Computed values

Task: estimate the r2SCAN on HSE06 geometries result for Co on C's site in C in Fd-3m (charge -2, spin 3/2, about Td symmetry).
Answer: sum of C atomic spin populations 1.19 electrons and sum of Co atomic spin populations 1.80 electrons

Task: estimate the r2SCAN on HSE06 geometries result for a Pd_Si center in 4H-SiC (4H polytype, charge state -2, S = 1, at the hexagonal Si site, approximately C_3v symmetry) (remark: the ground state is unsure).
Answer: sum of C atomic spin populations 1.06 electrons, sum of Pd atomic spin populations 0.72 electrons and sum of Si atomic spin populations 0.22 electrons

Q: What does PBEsol on HSE06 geometries give for C on O's site next to Sc on Hf's site in HfO2 in Pca21 (charge 0, spin 1/2, on the O site with 3 Hf at a mean 2.10 Å, about C1 symmetry) (remark: this charge is never the stable one; the electron may be partly the host's own)?
A: The sum of C atomic spin populations is 0.56 electrons, the sum of Hf atomic spin populations is 0.15 electrons, the sum of O atomic spin populations is 0.28 electrons and the sum of Sc atomic spin populations is 0.01 electrons.